First-principles data

optB88-vdW on rev-vdW-DF2 geometries predicts that an ordered monolayer of the amine C10H6F17N (R-NH2 → RNH2*, R = 1H,1H,2H,2H-perfluorodecyl) on unmodified iridium (111) (coverage 2.62 molecules nm⁻², 1 per surface cell) (remark: not checked against measurements; noisy by about 0.05 eV) has a work function of the uncoated surface of 5.78 eV.